Computed values

## beta-Si$_3$N$_4$, Zr atom occupying a Si lattice site, charge -1, spin 1/2, about Cs symmetry, nucleus: Si with 4 N at 1.67 to 1.74 Å, 3.25 Å from the atom with the most spin
DFT-HSE06 results
N↑ − N↓ in the atom's Voronoi cell: 0.005 electrons
s-projected spin magnetization within the atom's PAW sphere: 0.002 electrons
p-orbital spin population in the atom's PAW sphere: 0.003 electrons

## amorphous 4:1:1 indium-gallium-zinc oxide, Zn atom (bonded to 3 O; 3.61 Å from the defect) at an O vacancy (charge +2; the missing O was bonded to 2 In and 2 Zn; nearest metals In at 2.0 Å, Zn at 2.4 Å, In at 2.7 Å, Zn at 2.8 Å and In at 3.4 Å)
LAK on r²SCAN geometries results
remark: such values missed their lab check; a learned potential made the glass; includes a lasting rearrangement of the glass
⁶⁷Zn quadrupole coupling constant (C_Q): 56.6 MHz

## periclase (MgO), B atom occupying a Mg lattice site, defect charge +1, B in a relaxed off-site position, scattering by free carriers excluded
r²SCAN + T-matrix and Boltzmann transport results
remark: this method missed its lab check on dopants that give free carriers; the defect's scattering is probably a little low
lattice contribution to the thermal conductivity at 300 K with 1 × 10¹⁷ defects per cm³: 53.8 W/(m·K)
κ$_L$ at 300 K with 1 × 10¹⁸ defects/cm³: 53.6 W/(m·K)
300 K lattice thermal conductivity at a defect density of 1E19 cm-3: 51.7 W/(m·K)
lattice heat conductivity for 1 × 10²⁰ defects per cubic centimetre at 300 K: 40.4 W/(m·K)
phonon thermal conductivity at 300 K and a defect density of 1 × 10²¹ cm⁻³: 21.1 W/(m·K)

## transition state of the gas-phase silylation NiCp2 + SiH4 → Ni(SiH3)Cp + CpH, triplet channel
ωB97X-D3(BJ) results
forming H–C bond length: 1.45 Å
Mayer bond index for the forming H-C bond: 0.44

## gaseous Ag(tfac), tfac: trifluoroacetylacetonato
PBE0-D3(BJ) results
distance from the central Ag to the ligand O atom: 2.186 Å
q(Ag) of the central atom, IAO: 0.77 e
q$_{Bader}$(Ag), central atom: 0.73 e

## monoclinic HfO2 (P21/c), W on Hf's site next to interstitial H, in its lowest form at each charge
DFT-HSE06 results
remark: the supercell may bias an open shell's anisotropy; not checked against measurements
strain derivative of the formation energy in charge state 0 under tensile biaxial strain in the (001) plane: -22 meV/%
formation energy change per unit tensile strain under [100] uniaxial stress, defect charge 0: 16 meV/%

## (10$\bar{1}$0)-plane 180° domain wall of wz-CuBr, zigzag inversion domain boundary IDB*
HSE06 on r²SCAN+rVV10 geometries results
remark: not checked against measurements; small changes of the gap are unreliable
calculated band gap E$_g$ (of a single domain, on the supercell's k-mesh): 2.19 eV
calculated band gap E$_g$ (with the walls, on the supercell's k-mesh): 2.14 eV
ΔE$_{VBM}$ relative to a single domain: -0.06 eV
conduction band offset relative to a single domain: -0.11 eV

## Mo (Im-3m), free-standing 0.22 nm thick (110) film, 1 atomic layer
RPBE on rescaled r²SCAN geometries results
remark: the relaxation wasn't fully converged; functionals differ widely on its moments
largest local magnetic moment on any atom: 0.00 μ_B